DFT-r2SCAN gives orthorhombic AlMnDy (No. 74) a DOS at E_F of 0.789 per eV per atom.

DFT-r2SCAN predicts that CrB-type tantalum monoboride has a DOS at E_F of 0.204 per eV per atom.

DFT-r2SCAN predicts that tetragonal TaZrN (No. 129) has a DOS at E_F of 0.465 per eV per atom.

DFT-r2SCAN predicts that monoclinic IrInO4 (No. 13) has a DOS at E_F of 0.369 per eV per atom.